DFT results

| formula | space group | case | theory | remark | result |
|---|---|---|---|---|---|
| ullmannite-type NiSbSe | - | (100) face | r2SCAN meta-GGA | on (100), next to Ni and Se | barrier to splitting gaseous H2 in r2SCAN 0.719 eV; energy of H2's fragments side by side in r2SCAN 0.65 eV; transition-state energy for splitting H2 in r2SCAN 0.72 eV |
| Fe2TiAl | Fm-3m | (210) surface | r2SCAN meta-GGA | - | work function 3.98 eV |